Computed values

| crystal | system | theory | remark | result |
|---|---|---|---|---|
| interstitial oxygen near the interface between amorphous Al₂O₃ and the underlying amorphous In₃GaZn₂O₈ | 2.6 Å into the amorphous In3GaZn2O8 from interface 2, bonded to 1 O + 1 Zn at charge +1, bonded to 1 Ga + 1 In + 1 Zn at charge -2, Fermi level at the VBM of amorphous In3GaZn2O8, against O2 molecules | HISS | one site in one model; not checked against measurements | defect formation energy in charge state 0 0.73 eV |
| CHOH on ruthenium(101̄5) with a chd precoverage of 1.2 per nm² | 1.69 nm² cell, chd: 1,3-cyclohexadiene | RPBE//rev-vdW-DF2 | the same calculation in rev-vdW-DF2 missed its lab check on clean surfaces | formation energy (gas-phase references: CH₄, H₂O, H₂) 1.51 eV |
| atomic Cu adsorbed on Al-terminated θ-CuAl2(001) precovered with 6.8 I per nm² | 1.46 nm² cell | r2SCAN+rVV10//rev-vdW-DF2 | the same calculation in rev-vdW-DF2 missed its lab check on clean surfaces; the surface itself rearranges; an adsorbed atom has sunk below the surface; an adsorbed state may be short-lived | E_f vs. bulk Cu -0.19 eV; ΔΔE_ads vs. clean surface (positive = weaker binding) -0.59 eV |
| CH₃O on (CH₃)₃CN/Mo(321) at a precoverage of 3.0 (CH₃)₃CN/nm² | simulation cell of 1.67 nm² in the surface plane | rev-vdW-DF2 | this method missed its lab check on clean surfaces; the layer has a lower arrangement that the search missed; the search may have missed a lower arrangement of the layer | formation energy (gas-phase references: CH₄, H₂O, H₂) -0.64 eV |
| Si vacancy near the SiO₂/relaxed Si₀.₅Ge₀.₅(001) interface | 1.8 Å into the Si0.5Ge0.5 from interface 2, at a site bonded to 1 Ge + 1 O + 2 Si, Fermi level at the VBM of Si0.5Ge0.5, against Si | HSE06 | one site in one model; the defect moves or rebonds away from this site; not checked against measurements | defect formation energy in charge state +2 3.05 eV |
| SiH₃SiH₂SiH₂ adsorbed on Si-terminated IrSi(011) (axes b < a < c) precovered with 7.6 Si per nm² | simulation cell of 1.57 nm² in the surface plane | rev-vdW-DF2 | this method missed its lab check on clean surfaces | formation energy referenced to gas-phase SiH₄ and H₂ -0.94 eV |
| CCC adsorbed on Al/Ru-terminated RuAl(110) | - | RPBE//rev-vdW-DF2 | the same calculation in rev-vdW-DF2 missed its lab check | formation energy referenced to gas-phase CH₄ and H₂ 5.67 eV |
| CCH2CHC adsorbed on Rh(211) precovered with 5.6 O per nm² | 1.07 nm² cell | rev-vdW-DF2 | this method missed its lab check on clean surfaces; the layer rearranges into a higher form than its reference, and a lower one may exist; the search may have missed a lower arrangement of the layer | formation energy referenced to gas-phase CH₄ and H₂ 4.17 eV; ΔΔE_ads vs. clean surface (positive = weaker binding) 0.71 eV |
| oxygen interstitial (O_i) in a-In-Ga-Zn-O with In:Ga:Zn = 3:2:1 | where the defect of charge 0 is a peroxide species, first O coordinated to Ga at 1.88 Å and In at 2.26 Å, second to In at 2.10 and 2.24 Å, EF at the bottom of the conduction band, with respect to 1/2 O₂ | HISS | a learned potential made the glass; not checked against measurements, and a related check on crystals missed; a single hole may be bound too weakly; one site in one model | formation energy in charge state -1 0.29 eV |
| cyclo-C(CH)CCCCH(O) adsorbed on Ir(100) | - | optB88-vdW//rev-vdW-DF2 | the same calculation in rev-vdW-DF2 missed its lab check | formation energy (gas-phase references: CH₄, H₂O, H₂) 8.54 eV |
| cyclo-[C(CH₂CH₃)CH₂CH₂CH₂CH₂] on Al-terminated NiAl(100) | - | RPBE//rev-vdW-DF2 | the same calculation in rev-vdW-DF2 missed its lab check | formation energy referenced to gas-phase CH₄ and H₂ 6.32 eV |
| SiH2Cl adsorbed on Ni/Si-terminated NiSi(111) precovered with 7.8 Ni per nm² | 1.16 nm² cell | RPBE//rev-vdW-DF2 | the same calculation in rev-vdW-DF2 missed its lab check on clean surfaces; an adsorbed state may be short-lived | formation energy (gas-phase references: SiH₄, HCl, H₂) -1.67 eV; ΔΔE_ads vs. clean surface (positive = weaker binding) -0.49 eV |
| adsorbed atomic H on Al-terminated Al₃Ta(110) precovered with 6.5 × 10¹⁴ I atoms/cm² | simulation cell of 1.4 nm² in the surface plane | RPBE//rev-vdW-DF2 | the same calculation in rev-vdW-DF2 missed its lab check on clean surfaces; the surface itself rearranges; the layer rearranges into a lower form than its reference | formation energy relative to H₂(g) 0.02 eV; ΔΔE_ads vs. clean surface (positive = weaker binding) -0.13 eV |
| oxygen interstitial (O_i) in the vicinity of the monolayer MoS₂/a-HfO₂ interface | 0.1 Å into the monolayer MoS2 from interface 1, bonded to 1 S at charge 0, bonded to 1 H + 1 Hf at charge -2, Fermi level at the VBM of monolayer MoS2, against O2 molecules | r2SCAN+rVV10 | one site in one model; not checked against measurements | defect formation energy in charge state 0 -0.93 eV; defect formation energy in charge state -1 0.78 eV |
| In on Al's site near the interface of Al2O3 on As-terminated In0.5Ga0.5As(001) | 0.2 Å into the amorphous Al2O3 from interface 1, the upper As-terminated (001) face of In0.5Ga0.5As against Al2O3, at a site bonded to 1 As + 4 O, Fermi level at the VBM of In0.5Ga0.5As, against tetragonal In and fcc Al | HISS | one site in one model; includes a wider rearrangement of the stack; not converged with the cell's size; a hybrid's energy for a metal is a doubtful reference; not checked against measurements | defect formation energy in charge state 0 2.92 eV; defect formation energy in charge state -1 3.46 eV; defect formation energy in charge state -2 4.22 eV |
| O-site F dopant in amorphous InGaZnO (In/Ga/Zn = 10/1/1) | host O site (original neighbors: Ga 1.83 Å, Zn 1.94 Å, In 2.13 Å), Fermi level: CBM, references: 1/2 F₂, 1/2 O₂ | HSE06 | a learned potential made the glass; not checked against measurements; one site in one model; may include the glass's own relaxation; includes a lasting rearrangement of the glass | formation energy in charge state +1 -1.96 eV |